* β-Si3N4(0001) with 6.0 NH2 and 6.0 NH per nm², reaction N-MoF5* + NH3 → N-MoF4(NH2)* + HF (co-reactant's ligand exchange; following N-H* + MoF6 → N-MoF5* + HF; the grafted Mo is bonded to one N of the surface; one surface proton has also moved), 1.50 nm² cell: transition-state theory on rev-vdW-DF2//r2SCAN+rVV10 (remark: r2SCAN+rVV10 missed its lab check on barriers; the products lie above the transition state; the saddle may be that of another motion) base-10 logarithm of the rate constant (s⁻¹) at 300 °C, with the adsorbed state as the initial state 4.9, base-10 logarithm of the rate constant (s⁻¹) at 400 °C, with the adsorbed state as the initial state 5.7
* initially bare W(110), then modified (added H: 3.5 per nm²), recoil ejection of H from the surface, kick along the outward normal to the H atom, which has 3 H-W bonds to the surface and is outermost, 0.85 nm² cell at 0 K: r2SCAN mean length of its H-W bonds to the surface (before the kick) 1.99 Å, Bader charge on the kicked H atom before the kick -0.45 e, mean partial charge from Bader analysis on the tungsten attached to it before momentum transfer 0.08 e
* wurtzite GaN (P63mc), Be on Ga's site, charge -1, atom: Ga with 4 N at 1.93 to 1.98 Å, 3.1 Å from the defect: r2SCAN ground-state Bader charge of Ga 1.60 e, defect-induced change in the Bader charge on gallium -0.01 e
* near-interfacial nitrogen vacancy in the Si4O5N2/Si(001) system, layer: amorphous Si4O5N2, distance from interface 1: 3.4 Å, bonded atoms: 3 Si: r2SCAN (remark: one site in one model; the defect moves or rebonds away from this site; includes a wider rearrangement of the stack; the same calculation in HSE06 missed its lab check) E(+1/0) − E_V, with E_V of Si 0.65 eV
* unsupported (110) slab of rutile TiO2 (space group P42/mnm) containing 8 cation layers, clean surface: LDA on r2SCAN+rVV10 geometries (remark: not checked against measurements; these methods wrongly put other TiO2 phases below rutile) ΔE vs. bulk rutile (P42/mnm) 123.6 meV per cation
* bare Mo(110), Mo(CO)6 adsorbed on a full inhibitor layer of 1,2,4-triazole (bound by triazole → C2H3N3*; 2.6 per nm²), 1.54 nm² cell: optB88-vdW//r2SCAN+rVV10 (remark: not checked against measurements) energy of molecular adsorption, with negative values meaning bound -0.68 eV
* polar orthorhombic (Pca21) ZrO2 with Sc on 6.25% of the cation sites and compensating vacancies on 1.56% of the O sites, (111) film at +3% biaxial strain, one quasi-random Zr30Sc2O63 cell, single domain, axis 1 the long one and 3 along the polarization as counted from fluorite: r2SCAN (remark: not checked against measurements; the polar phase is strongly distorted) C44 58 GPa, C55 -22 GPa, C66 46 GPa
* SiO2(101) (α-cristobalite, single SiOH: 4.9 nm⁻²), N atom (in C6H19N3Sb; bonded to H, 2 C and Sb) of reacted Sb(NMe2)3 (turned into C6H19N3Sb (with H from the slab, on O)), 0.61 nm⁻² coverage: PBEsol ΔSCF on r2SCAN+rVV10 geometries (remark: not checked against measurements; other products may be lower; less sure, as electrons probably drifted into a level that the hole pulls down) core-level N 1s binding-energy shift (relative to N bonded to 2 C and Sb in gaseous Sb(NMe2)3) 2.40 eV
* amorphous In-Ga-Zn oxide (In:Ga:Zn = 1:1:2), O atom (bonded to 1 In, 1 Ga and 2 Zn at 1.86 to 2.26 Å), defect-free, quenched sample 1: r2SCAN with semicore states (remark: such values missed their lab check; a learned potential made the glass) ¹⁷O quadrupolar coupling constant C_Q 1.80 MHz
* two-atom system of uncharged B and Tl in free space, lowest electronic state found, relative to the separated-atom limit: scalar-relativistic CCSD(T) (remark: not checked against measurements; lacks spin-orbit coupling, which matters here) interaction energy at a separation of 1.4 Å 8.991 eV, interaction energy at a separation of 1.5 Å 5.260 eV, interaction energy at a separation of 1.6 Å 2.761 eV, interaction energy at a separation of 1.8 Å 0.027 eV, interaction energy at a separation of 2 Å -1.052 eV
* h-boron nitride (#194), substitutional fluorine impurity at the nitrogen site: r2SCAN+rVV10 with HSE06 band edges (remark: an unsure finite-size correction) no-phonon line energy for electron trapping by the defect in charge state +2 3.59 eV, E_rel (e⁻ capture at q = +2) 1.62 eV, avg. phonon energy (e⁻ capture at q = +2) 25 meV, Huang–Rhys factor (lower bound) for electron capture in the +2 charge state 65.4, classical barrier for nonradiative electron capture in the +2 charge state 0.60 eV, emission FWHM at 300 K for electron capture in charge state +2 0.71 eV
* the gas-phase oxidative addition Ru(cod)(CO)2 + H2 → RuH2(cod)(CO)2, cod: 1,5-cyclooctadiene: PW6B95-D3(BJ)//ωB97X-D3(BJ) (remark: the same calculation in ωB97M-V missed its lab check on transition metals' reaction enthalpies) enthalpy change from reactants to products at 298 K -72.4 kJ mol⁻¹
* pristine InP(110), reaction SiH4(g) → SiH3* + H* (dissociative adsorption; SiH3 goes to the P atom and H to the In atom) at two top atoms that surface each other across a trough (bare In and bare P), in-plane supercell area of 1.47 nm²: rev-vdW-DF2//r2SCAN+rVV10 (remark: r2SCAN+rVV10 missed its lab check on barriers) transition-state energy above the adsorbed reactants 0.44 eV, TS energy relative to isolated reactants 0.12 eV, activation barrier for the reverse reaction 0.39 eV, overall barrier E_b (biggest climb from any state to a downstream state in the energy diagram) 0.44 eV
* diamond cubic Si (Fd-3m), vacancy of Si next to a vacancy of Si, in its lowest form at each charge: r2SCAN (remark: the spin is unsure) minimum principal component of the elastic dipole tensor for q = 0 (positive = expansive) -38.4 eV, second-largest principal component of the elastic dipole tensor for charge state 0 (positive if the defect expands the lattice) -6.2 eV, largest eigenvalue of the defect force-dipole tensor at charge 0 (positive when the defect expands the lattice) -3.6 eV
* amorphous In-Ga-Zn oxide (In:Ga:Zn = 3:1:1), Zn atom (bonded to 4 O; 1.96 Å from the defect) at an O vacancy holding one H (charge +1; as H on metal; the missing O was bonded to 1 In and 3 Zn; nearest metals Zn at 2.0 Å, Zn at 2.1 Å, Zn at 2.4 Å, In at 2.5 Å and In at 3.0 Å): r2SCAN (remark: such values missed their lab check; a learned potential made the glass) ⁶⁷Zn quadrupole coupling constant (C_Q) 27.5 MHz, asymmetry parameter η of the electric field gradient tensor 0.44
* two-atom system of uncharged N and La in free space, lowest state found, V(r)/(Z_1Z_2e²/4πε_0r): scalar-relativistic r2SCAN (remark: not checked against measurements; r2SCAN's free La atom has a configuration that isn't the lowest in CCSD(T)) screening function of the repulsive pair potential at 1.4 Å -0.000130, screening function of the repulsive pair potential at 1.5 Å -0.000951